With HSE06 hybrid DFT, we obtain for GaBe₂PN₄ [Pmn2₁] a calculated min. direct gap of 6.36 eV and a calculated fundamental gap including spin–orbit effects of 6.19 eV. Calculations on Ga₂GeAs₂ [R3m] with r2SCAN meta-GGA yield a calculated min. direct gap of 0.77 eV. With HSE06 hybrid DFT, we obtain for KB4C2N3 [Cmcm] a calculated min. direct gap of 2.68 eV. Calculations on In₂O₃ (indium oxide) [P3̄] with HSE06 hybrid DFT yield a calculated min. direct gap of 2.48 eV. As measured, In2O3 (cubic, Ia-3) has a band gap of 2.8 eV (direct). Calculations on ScAlAs₂ (scandium aluminum arsenide) [I4̄2d] with HSE06+D3 yield a calculated min. direct gap of 2.11 eV, a calculated fundamental gap including spin–orbit effects of 1.87 eV, a mass per unit volume of 3.76 g/cm³ and a formation energy ΔE_cp relative to the most competing phases of 397 meV per atom. With PBE0, we obtain for EuZr₆WO₁₆ (europium zirconium tungsten oxide) [P1] a calculated min. direct gap of 1.82 eV, a mass per unit volume of 6.58 g/cm³ and a formation energy ΔE_cp relative to the most competing phases of 83 meV per atom. With r2SCAN+U, we obtain for ordered W₀.₅Mo₀.₅O₃ [P2₁/c] a calculated min. direct gap of 2.09 eV. Calculations on Zn(N3)2 [P21/c] with HSE06 hybrid DFT yield a calculated min. direct gap of 5.29 eV.